First-principles data

An In atom (bonded to 6 O at 2.06 to 2.47 Å) in am-In₂O₃ (defect-free, quenched sample 5) was studied in r2SCAN with semicore states (remark: such values missed their lab check, which had only other elements; a learned potential made the glass), where its quadrupole coupling C_Q of ¹¹⁵In equals 293 MHz.
An In atom (bonded to 6 O at 2.08 to 2.52 Å) in amorphous In-Ga mixed oxide with a molar In-to-Ga ratio of 2:1 (defect-free, quenched sample 4) was studied in LAK on r2SCAN geometries (remark: such values missed their lab check, which had only other elements; a learned potential made the glass), where its quadrupole coupling C_Q of ¹¹⁵In equals 302 MHz.
Within HSE06 on r2SCAN geometries, an In atom (bonded to 6 O; 3.69 Å from the defect) at an O vacancy (charge +2; the missing O was bonded to 1 In, 2 Ga and 1 Zn; nearest metals Ga at 1.9 Å, Zn at 2.2 Å, In at 2.3 Å, Ga at 2.4 Å and Ga at 3.5 Å) in amorphous In-Ga-Zn oxide (In:Ga:Zn = 1:4:1) (remark: such values missed their lab check, which had only other elements; a learned potential made the glass; includes a lasting rearrangement of the glass; the sign means little, as η is near 1) is found to have a quadrupole coupling C_Q of ¹¹⁵In of 240 MHz.
Within LAK on r2SCAN geometries, an In atom (bonded to 6 O; to 5 O without the defect; 3.79 Å from the defect) at an O vacancy holding two H (charge +2; as one H on metal and a hydroxyl; the missing O was bonded to 4 In; nearest metals In at 2.2 Å, In at 2.2 Å, In at 2.2 Å, In at 2.7 Å and In at 3.8 Å) in amorphous In-Ga oxide (In:Ga = 3:1) (remark: such values missed their lab check, which had only other elements; a learned potential made the glass) is found to have a quadrupole coupling C_Q of ¹¹⁵In of -242 MHz.
Within DFT (r2SCAN), an In atom (bonded to 6 O; 3.96 Å from the defect) at interstitial H (charge +1; as a hydroxyl; nearest metals In at 2.6 Å, In at 2.7 Å, In at 2.7 Å, Zn at 2.9 Å and Ga at 2.9 Å) in amorphous In-Ga-Zn oxide (In:Ga:Zn = 5:1:6) (remark: such values missed their lab check, which had only other elements; a learned potential made the glass; includes a lasting rearrangement of the glass) is found to have a quadrupole coupling C_Q of ¹¹⁵In of -117 MHz and a field-gradient asymmetry η of 0.10.
Within HSE06 on r2SCAN geometries, an In atom (bonded to 5 O; to 6 O without the defect; 3.64 Å from the defect) at interstitial H (charge -1; as H on metal; nearest metals In at 1.8 Å, Zn at 2.0 Å, In at 2.6 Å, Ga at 3.0 Å and Ga at 3.2 Å) in amorphous In-Ga-Zn oxide (In:Ga:Zn = 4:1:1) (remark: such values missed their lab check, which had only other elements; a learned potential made the glass; usually not the lowest form at this charge) is found to have a quadrupole coupling C_Q of ¹¹⁵In of 216 MHz.
An In atom (bonded to 6 O; 3.75 Å from the defect) at an O vacancy (charge +2; the missing O was bonded to 4 In; nearest metals In at 2.1 Å, In at 2.3 Å, In at 2.5 Å, In at 2.6 Å and In at 3.3 Å) in amorphous In-Zn mixed oxide with a molar In-to-Zn ratio of 2:1 was studied in HSE06 on r2SCAN geometries (remark: such values missed their lab check, which had only other elements; a learned potential made the glass), where its quadrupole coupling C_Q of ¹¹⁵In equals -142 MHz.
Within LAK on r2SCAN geometries, an In atom (bonded to 5 O; 2.83 Å from the defect) at interstitial H (charge +1; as a hydroxyl; nearest metals Zn at 2.4 Å, In at 2.6 Å, Zn at 2.7 Å, In at 2.7 Å and In at 2.8 Å) in amorphous In-Zn mixed oxide with a molar In-to-Zn ratio of 5:1 (remark: such values missed their lab check, which had only other elements; a learned potential made the glass) is found to have a quadrupole coupling C_Q of ¹¹⁵In of 295 MHz.
An In atom (with a share of the trapped electrons; neighbours O at 2.08, 2.10, 2.15 and 2.20 Å; nearest metal In at 2.77 Å; 2.77 Å from the defect) at interstitial H (charge -1; as a hydroxyl; nearest metals Ga at 2.5 Å, In at 2.5 Å, In at 2.7 Å, In at 2.7 Å and In at 2.8 Å) in amorphous In-Ga mixed oxide with a molar In-to-Ga ratio of 1:1 was studied in HSE06 on r2SCAN geometries (remark: such values missed their lab check, which had only other elements; a learned potential made the glass; it may ionize in a larger cell; metals trap two of the electrons, and in HSE06 such forms are almost never as stable as charge +1; includes a lasting rearrangement of the glass), where its quadrupole coupling C_Q of ¹¹⁵In equals -277 MHz and its field-gradient asymmetry η equals 0.83.
An In atom (bonded to 5 O and 1 H; to 5 O without the defect; 2.08 Å from the defect) at an O vacancy holding two H (charge 0; as two H on metals; the missing O was bonded to 3 In and 1 Zn; nearest metals In at 2.1 Å, In at 2.1 Å, Zn at 2.3 Å, In at 2.5 Å and Zn at 2.9 Å) in amorphous In-Ga-Zn oxide (In:Ga:Zn = 3:1:1) was studied in LAK on r2SCAN geometries (remark: such values missed their lab check, which had only other elements; a learned potential made the glass), where its quadrupole coupling C_Q of ¹¹⁵In equals -196 MHz.
An In atom (bonded to 5 O; to 6 O without the defect; 2.77 Å from the defect) at an O vacancy holding one H (charge -1; as H on metal; the missing O was bonded to 2 In and 2 Ga; nearest metals Ga at 1.6 Å, In at 2.1 Å, Ga at 2.2 Å, In at 2.8 Å and Zn at 3.4 Å) in amorphous In-Ga-Zn oxide (In:Ga:Zn = 3:2:1) was studied in DFT (r2SCAN) (remark: such values missed their lab check, which had only other elements; a learned potential made the glass; it may ionize in a larger cell; metals trap two of the electrons, and in HSE06 such forms are almost never as stable as charge +1), where its quadrupole coupling C_Q of ¹¹⁵In equals 274 MHz and its field-gradient asymmetry η equals 0.11.
Within HSE06 on r2SCAN geometries, an In atom (bonded to 5 O; 3.41 Å from the defect) at interstitial H (charge -1; as a hydroxyl; nearest metals In at 2.4 Å, In at 2.7 Å, In at 2.8 Å, Ga at 2.9 Å and In at 3.4 Å) in amorphous In-Ga-Zn oxide (In:Ga:Zn = 10:1:1) (remark: such values missed their lab check, which had only other elements; a learned potential made the glass; the structure isn't a minimum in HSE06; it may ionize in a larger cell; metals trap two of the electrons, and in HSE06 such forms are almost never as stable as charge +1; includes a lasting rearrangement of the glass) is found to have a quadrupole coupling C_Q of ¹¹⁵In of -204 MHz.
Within DFT (r2SCAN), an In atom (bonded to 6 O; to 5 O without the defect; 3.43 Å from the defect) at an O vacancy (charge +2; the missing O was bonded to 4 In; nearest metals In at 2.3 Å, In at 2.4 Å, In at 2.4 Å, Zn at 2.8 Å and In at 3.3 Å) in amorphous mixed oxide of indium, gallium and zinc in the atomic proportions 1:1:2 (remark: such values missed their lab check, which had only other elements; a learned potential made the glass; includes a lasting rearrangement of the glass; the sign means little, as η is near 1) is found to have a quadrupole coupling C_Q of ¹¹⁵In of 259 MHz and a field-gradient asymmetry η of 0.92.
An In atom (bonded to 5 O; to 6 O without the defect; 2.43 Å from the defect) at an O vacancy (charge +2; the missing O was bonded to 2 In and 2 Zn; nearest metals Zn at 2.1 Å, Zn at 2.3 Å, In at 2.4 Å, In at 2.4 Å and Zn at 2.8 Å) in amorphous In-Zn mixed oxide with a molar In-to-Zn ratio of 1:2 was studied in HSE06 on r2SCAN geometries (remark: such values missed their lab check, which had only other elements; a learned potential made the glass; includes a lasting rearrangement of the glass), where its quadrupole coupling C_Q of ¹¹⁵In equals 195 MHz.
An In atom (bonded to 5 O; to 6 O without the defect; 3.99 Å from the defect) at an O vacancy (charge 0; the missing O was bonded to 1 In, 2 Ga and 1 Zn; nearest metals In at 1.6 Å, Ga at 1.7 Å, Ga at 2.3 Å, Zn at 2.8 Å and Ga at 3.4 Å) in amorphous mixed oxide of indium, gallium and zinc in the atomic proportions 2:3:1 was studied in DFT (r2SCAN) (remark: such values missed their lab check, which had only other elements; a learned potential made the glass), where its quadrupole coupling C_Q of ¹¹⁵In equals -151 MHz and its field-gradient asymmetry η equals 0.44.
Within r2SCAN with semicore states, an In atom (bonded to 5 O at 2.05 to 2.20 Å) in amorphous mixed oxide of indium, gallium and zinc in the atomic proportions 1:2:1 (defect-free, quenched sample 6) (remark: such values missed their lab check, which had only other elements; a learned potential made the glass) is found to have a quadrupole coupling C_Q of ¹¹⁵In of 374 MHz.
An In atom (bonded to 5 O at 2.09 to 2.32 Å) in amorphous In-Zn mixed oxide with a molar In-to-Zn ratio of 1:1 (defect-free, quenched sample 5) was studied in LAK on r2SCAN geometries (remark: such values missed their lab check, which had only other elements; a learned potential made the glass), where its quadrupole coupling C_Q of ¹¹⁵In equals -202 MHz.
Within r2SCAN with semicore states, an In atom (bonded to 5 O at 2.07 to 2.23 Å) (the higher in coupling of 2 such) in amorphous mixed oxide of indium, gallium and zinc in the atomic proportions 2:1:2 (defect-free, quenched sample 5) (remark: such values missed their lab check, which had only other elements; a learned potential made the glass) is found to have a quadrupole coupling C_Q of ¹¹⁵In of 294 MHz.
An In atom (bonded to 5 O; 3.41 Å from the defect) at two interstitial H from a split H2 (charge 0; as one H on metal and a hydroxyl; the metals nearest to either H are Zn at 1.6 Å, Zn at 1.7 Å, Zn at 2.5 Å, Zn at 2.5 Å and In at 2.7 Å) in amorphous In-Zn mixed oxide with a molar In-to-Zn ratio of 1:3 was studied in DFT (r2SCAN) (remark: such values missed their lab check, which had only other elements; a learned potential made the glass; includes a lasting rearrangement of the glass), where its quadrupole coupling C_Q of ¹¹⁵In equals 226 MHz and its field-gradient asymmetry η equals 0.77.
Within LAK on r2SCAN geometries, an In atom (neighbours O at 2.04, 2.07, 2.10, 2.24, 2.30 and 2.62 Å; nearest metal Ga at 2.95 Å; 3.1 Å from the defect) at interstitial H (charge +1; as a hydroxyl; nearest metals Ga at 2.5 Å, In at 2.7 Å, Ga at 2.9 Å, In at 3.1 Å and Zn at 3.1 Å) in a-InGaZnO₄ (cooling rate 3 K/ps) (remark: such values missed their lab check, which had only other elements; a learned potential made the glass) is found to have a quadrupole coupling C_Q of ¹¹⁵In of 296 MHz and a field-gradient asymmetry η of 0.71.
An In atom (bonded to 5 O; 3.99 Å from the defect) (the lower in coupling of 2 such) at an O vacancy with one H 2.2 Å away (charge -1; as H on metal; the missing O was bonded to 1 In, 1 Ga and 2 Zn; the metals nearest to the vacant site are Zn at 1.4 Å, Ga at 1.5 Å, Zn at 2.0 Å, In at 2.4 Å and Zn at 3.4 Å) in amorphous mixed oxide of indium, gallium and zinc in the atomic proportions 4:2:3 was studied in LAK on r2SCAN geometries (remark: such values missed their lab check, which had only other elements; a learned potential made the glass; it may ionize in a larger cell; metals trap two of the electrons, and in HSE06 such forms are almost never as stable as charge +1), where its quadrupole coupling C_Q of ¹¹⁵In equals -166 MHz.